Calculated properties

LuHf2TaO8 (I-4) | DFT-r2SCAN (remark: doubtful) | harmonic mean of the directional hole effective masses: 1.986 mₑ
Mg3Cd2O5 (I4/mmm), +1.2% biaxial strain in the (100) plane | LAK (remark: doubtful) | harmonic mean of the directional hole effective masses: 0.716 mₑ
Ge1 N2 O1 Si1 (Cm) | DFT (LDA) (remark: doubtful) | harmonic mean of the directional hole effective masses: 2.801 mₑ
Al2 As1 Ga1 Sb2 (Cm) | WC | harmonic mean of the directional hole effective masses: 0.141 mₑ
hafnium germanate (P2/c) | DFT (LDA) (remark: doubtful) | harmonic mean of the directional hole effective masses: 2.419 mₑ
Li2 O6 Te1 Ti1 (R3), using the Li2ZrTeO6 cell parameters | DFT-PBEsol (remark: doubtful: two programs disagree under PBEsol) | harmonic mean of the directional hole effective masses: 4.607 mₑ
LaScO3 (P-3m1) | mBJ | harmonic mean of the directional hole effective masses: 3.284 mₑ
Al3 Ga1 N4 (Pm), (010) in-plane biaxial strain of -2% | DFT (LDA) | harmonic mean of the directional hole effective masses: 0.645 mₑ
Al4 S1 Se3 (P3m1) | r²SCAN+D4 | harmonic mean of the directional hole effective masses: 0.571 mₑ
BaSrHf2O6 (P4/mmm), +2% uniaxial strain along [110], other dimensions held | DFT-PBE (remark: doubtful: the cells may differ in a second way, such as a distortion that only some of them made, so their differences needn't come from the stated change) | harmonic mean of the directional hole effective masses: 1.301 mₑ | E_strained − E_unstrained: 3.870 meV per atom | uniaxial stress (+ tensile, − compressive): 5.678 GPa
Ge2 S1 Sc2 Te4 (Cm) | PW91 (remark: doubtful) | harmonic mean of the directional hole effective masses: 0.390 mₑ
Ge4SSeTe2, sheet | DFT-r2SCAN | harmonic mean of the directional hole effective masses: 0.353 mₑ
Ga5AlP4As2 (P3m1) | DFT-PBE | harmonic mean of the directional hole effective masses: 0.173 mₑ | polycrystalline shear modulus in the Voigt-Reuss-Hill approximation: 44.62 GPa | modulus of elasticity (Hill average): 109.1 GPa | single-crystal elastic constant C11: 127.5 GPa | single-crystal elastic constant C12: 36.10 GPa
Pb2ScTaO6 (Amm2) | DFT-PBE | harmonic mean of the directional hole effective masses: 0.635 mₑ
Ba1 Fe1 H6 Sr1 (F-43m) | DFT-PBE (remark: doubtful) | harmonic mean of the directional hole effective masses: 7.180 mₑ
O9 Pb3 Sn2 Zr1 (P4mm) | DFT-PBE | harmonic mean of the directional hole effective masses: 1.519 mₑ
As1 Na3 Se3 (R3c) | DFT-PBEsol | harmonic mean of the directional hole effective masses: 1.075 mₑ
Zr2SiN4 (I-42d) | DFT-PBE | harmonic mean of the directional hole effective masses: 1.091 mₑ
Ga2BP3 (Imm2), at 10 GPa | DFT-r2SCAN | harmonic mean of the directional hole effective masses: 0.253 mₑ
Ga1 Lu1 O3 (P63/mmc) | RPBE | harmonic mean of the directional hole effective masses: 1.181 mₑ
K1 La1 O6 Ti2 (I-42m) | DFT-PBEsol (remark: doubtful) | harmonic mean of the directional hole effective masses: 1.169 mₑ
B-Ta2O5 (C2/c), +0.75% biaxial strain in the (010) plane | DFT-r2SCAN | harmonic mean of the directional hole effective masses: 3.170 mₑ | E_strained − E_unstrained: 1.036 meV per atom | average of the two in-plane principal stresses (tension taken as positive): 2.089 GPa
CdTeMoO6, sheet | DFT (LDA) (remark: doubtful) | harmonic mean of the directional hole effective masses: 2.502 mₑ
F5 Li3 Na2 (I4/mmm), (001) in-plane biaxial strain of -3% | PW91 (remark: doubtful) | harmonic mean of the directional hole effective masses: 2.946 mₑ